DFT results

With MS1, we obtain for SrSO<sub>2</sub> in Aea2, #41 a reciprocal of the direction-averaged inverse hole effective mass of 1.751 m₀.

With r²SCAN, we obtain for AlVO<sub>4</sub> in C2/m, #12 (remark: doubtful) a reciprocal of the direction-averaged inverse hole effective mass of 3.163 m₀.

Calculations on BaPbSrCaTe<sub>4</sub> in P2/m, #10 with LDA yield a reciprocal of the direction-averaged inverse hole effective mass of 0.528 m₀.

Calculations on RbNa<sub>2</sub>Au<sub>3</sub>BiSb in R3m, #160 with r²SCAN yield a reciprocal of the direction-averaged inverse hole effective mass of 0.125 m₀ and an alloy formation enthalpy from the R-3m parent compounds RbNa<sub>2</sub>Au<sub>3</sub>Bi<sub>2</sub> and RbNa<sub>2</sub>Au<sub>3</sub>Sb<sub>2</sub> of 0.955 meV atom⁻¹.

Calculations on NaAg<sub>3</sub>ZrSe<sub>4</sub> in P-43m, #215 with r²SCAN yield a reciprocal of the direction-averaged inverse hole effective mass of 0.666 m₀, a G<sub>H</sub> of 10.05 GPa, a polycrystalline Young's modulus (Hill) of 27.30 GPa, a stiffness matrix element C11 of 53.79 GPa, a stiffness matrix element C12 of 21.01 GPa and a stiffness matrix element C44 of 7.17 GPa.

Calculations on PdGeS<sub>2</sub>Te in C2/m, #12 with GLLB-SC (remark: doubtful) yield a reciprocal of the direction-averaged inverse hole effective mass of 0.776 m₀.

With r²SCAN+D3(BJ)-ATM, we obtain for Ba<sub>5</sub>SrS<sub>4</sub>O<sub>2</sub> in C2/m, #12 a reciprocal of the direction-averaged inverse hole effective mass of 0.697 m₀.

Calculations on Y<sub>2</sub>GeCl<sub>2</sub> in R-3m, #166 with vdW-DF (remark: doubtful: the gap is so narrow that the bands may be inverted) yield a reciprocal of the direction-averaged inverse hole effective mass of 0.563 m₀.

With PBEsol+D3(BJ), we obtain for Ga<sub>2</sub>TeSe<sub>4</sub> in I4/m, #87 a reciprocal of the direction-averaged inverse hole effective mass of 0.801 m₀, a G<sub>H</sub> of 26.31 GPa, a polycrystalline Young's modulus (Hill) of 62.58 GPa, a stiffness matrix element C11 of 73.68 GPa, a stiffness matrix element C12 of 7.40 GPa and a stiffness matrix element C13 of 12.08 GPa.

Calculations on Zn<sub>3</sub>Se<sub>2</sub>Te in Cc, #9 with r²SCAN yield a reciprocal of the direction-averaged inverse hole effective mass of 0.300 m₀.

Calculations on MgAg<sub>2</sub>TiS<sub>4</sub> in I-4, #82 with HSE06 yield a reciprocal of the direction-averaged inverse hole effective mass of 1.089 m₀.

With HSE06, we obtain for LaInZnTeSe<sub>2</sub> in Pm, #6 a reciprocal of the direction-averaged inverse hole effective mass of 0.504 m₀, a G<sub>H</sub> of 12.14 GPa, a polycrystalline Young's modulus (Hill) of 29.90 GPa, an alloy formation enthalpy from the P21/m parent compounds LaInZnTe<sub>3</sub> and LaInZnSe<sub>3</sub> of -0.738 meV atom⁻¹, a ν (Hill average) of 0.231 and a longitudinal wave speed c<sub>L</sub> in a polycrystal of 2.607 km/s.

Calculations on HgZn<sub>2</sub>S<sub>3</sub> in P3m1, #156 with r²SCAN+SOC yield a reciprocal of the direction-averaged inverse hole effective mass of 0.384 m₀.

With PBEsol, we obtain for Mg<sub>2</sub>Cd<sub>2</sub>HgSSe<sub>4</sub> in Pm, #6 a reciprocal of the direction-averaged inverse hole effective mass of 0.230 m₀, a maximum zone-centre phonon frequency ω<sub>max</sub> of the modelled cell of 315.3 1/cm, a median of the optical transition energies of 4.847 eV and an alloy formation enthalpy from the R3m parent compounds Mg<sub>2</sub>Cd<sub>3</sub>SSe<sub>4</sub> and Mg<sub>2</sub>Hg<sub>3</sub>SSe<sub>4</sub> of 1.439 meV atom⁻¹.

With r²SCAN, we obtain for Ag<sub>2</sub>HgSiS<sub>3</sub>Te in Cm, #8 a reciprocal of the direction-averaged inverse hole effective mass of 0.743 m₀.

Calculations on an ultrathin sheet of MgSn<sub>4</sub>ZnO<sub>6</sub> in Cm, #8 (number of layers: 2) with LDA yield a reciprocal of the direction-averaged inverse hole effective mass of 1.825 m₀.